DFT results

Crystal & Space group & System & Method & Energy relative to the unstrained cell [meV/atom] & Mean in-plane stress, positive in tension [GPa] \\
\hline
AgYCaSrSe₄ & P2/m & -0.8% biaxial strain in the (001) plane & DFT-PBEsol & 0.913 & -0.729 \\